First-principles data

10H-zinc(II) sulfide [P6₃mc, no. 186], (101̄0) in-plane biaxial strain of -0.8% | HSE06@PBE | computed band gap E_g: 3.44 eV; vs lab value: unstrained ZnS (sphalerite, F-43m): band gap = 3.6 eV